* C atom adsorbed on the Si-terminated NiSi2(111) surface: rev-vdW-DF2 net Bader charge on the adsorbate -1.91 e, work function change on adsorption (one adsorbate per 1.15 nm²) 0.16 eV, highest harmonic wavenumber of the adsorbate 504 cm-1
* SnF4 adsorbate on a hydroxylated α-Al2O3(0001) surface with a bridging OH coverage of 15.3 per nm², undissociated, 0.73 molecules/nm²: r2SCAN+rVV10 (remark: at best metastable, as a reacted form is lower in r2SCAN+rVV10; a bond of the surface opens) net Bader charge on the adsorbate -0.24 e, vacuum level shift on adsorption 1.97 eV
* adsorbed SiCH3 on Si-terminated Mo3Si(110): rev-vdW-DF2 net Bader charge on the adsorbate -0.04 e, work function change on adsorption (one adsorbate per 1.35 nm²) -0.30 eV, highest harmonic wavenumber of the adsorbate 3038 cm-1
* atomic N adsorbed on Ir(111) precovered with 9.7 O per nm², 1.03 nm² cell: rev-vdW-DF2 (remark: the layer rearranges into a higher form than its reference, and a lower one may exist; the search may have missed a lower arrangement of the layer) net Bader charge on the adsorbate -0.63 e, work function change on adsorption 0.12 eV, highest harmonic wavenumber of the adsorbate 604 cm-1
* CHCHC adsorbed on C-precovered Rh(111) with 4.0 C atoms per nm², in-plane cell area 1.01 nm²: rev-vdW-DF2 (remark: the layer rearranges into a higher form than its reference, and a lower one may exist) net Bader charge on the adsorbate -0.38 e, work function change on adsorption -0.52 eV, highest harmonic wavenumber of the adsorbate 3030 cm-1
* Mo2N(001) slab (β phase, Mo/N termination) with Mo(NH3)(CO) adsorbed: rev-vdW-DF2 net Bader charge on the adsorbate -0.02 e, work function change on adsorption (one adsorbate per 1.08 nm²) -0.65 eV, highest harmonic wavenumber of the adsorbate 3438 cm-1
* 1,3-dimethylimidazol-2-ylidene adsorbed on α-cristobalite SiO2(101) with 2.4 OSiMe3 and 2.4 OH per nm², coverage 0.61 per nm², intact: r2SCAN+rVV10 (remark: distant slab atoms move, so it may depend on the cell's size; one of several forms of this termination) net Bader charge on the adsorbate 0.15 e, vacuum level shift on adsorption -0.66 eV
* MoCl5 adsorbed on Cl-precovered Mo(110) with 8.0 Cl atoms per nm², in-plane cell area 1.12 nm²: rev-vdW-DF2 (remark: the layer rearranges into a higher form than its reference, and a lower one may exist; an adsorbed state may be short-lived) net Bader charge on the adsorbate -0.67 e, work function change on adsorption 0.88 eV, highest harmonic wavenumber of the adsorbate 408 cm-1